Ba3SiN3 (space group R-3, rhombohedral) by MACE-MPA-0+D3(BJ) (machine-learned potential) → V/N 21.7 Å^3/atom
HfSe2 (space group P42/nmc, tetragonal) by DFT-HSE06 → V/N 23.6 Å^3/atom